DFT results

r2SCAN gives Sn_{Ge} in Ti4GeN2 (space group Cmcm, #63) (1-in-6 replacement) a length of lattice vector a of 3.192 Å, a b lattice parameter of 10.25 Å, a c lattice constant of 10.68 Å, an avg. dopant–NN distance (6 neighbors) of 2.665 Å and a relative change in volume per atom of 1.348 %. HSE06 gives a (100) film of Hf2Si (about 10 Å thick, with Zr for the outermost Hf) a computed band gap Eg of 0.00 eV. PET-MAD-S 1.6 (machine-learned potential) gives As_{P} in AgCuPS4 (space group I-4, #82) (1-in-5 replacement) an energy of substitution of 0.95 eV. HISS+SOC gives Ag2CdSiS3Se (010) (space group Cm, #8) (d_slab = 15.7 Å) an ionization potential of 6.86 eV.